DFT results

At the GGA-PBEsol level, KGaF4 (I-4m2) shows a hole effective mass (harmonic mean over directions) of 3.721 m_0.
According to GGA-PBEsol, Ba2 O5 S1 (C2/m) (remark: doubtful) has a hole effective mass (harmonic mean over directions) of 3.314 m_0.